Simulation summary

Formula; Space group; Theory; Calculated band gap [eV]
Y₄AgGa₃; No. 12; DFT-r2SCAN; 0.0
HgTeO2F2; Cmcm; DFT-HSE06; 4.7
K2Na6Bi2O4Te3; P-1; r²SCAN+rVV10; 1.5
HfNi₂N; No. 13; DFT-r2SCAN; 0.0
ordered CuSe₀.₂S₀.₈; No. 12; r²SCAN+rVV10; 0.0
Mn₃NiH; No. 115; DFT-r2SCAN; 0.0
LaInSe₃; No. 12; r²SCAN+rVV10; 1.3
Ca₃LaAs₃; No. 161; G0W0 with spin-orbit coupling; 1.1